Computed values

B2NP (space group C2/m), at 1.5 GPa | PET-OMat-S+D3(BJ) (machine-learned potential) | volume 11 Å³/atom
MoMnN (space group I-4m2) | GGA-PBE | formation energy -0.2 eV/atom
Na₂Cd₃Te₄ (space group P4̄3m) | PET-OMat-S (machine-learned potential) (remark: without LO-TO splitting) | highest zone-center phonon frequency 212 cm-1
AgCuNiSn (space group Pmm2), -1.5% uniaxial strain along [001] | PET-OMat-S (machine-learned potential) | energy relative to the unstrained cell 0.841 meV/atom | uniaxial stress, positive in tension -1.192 GPa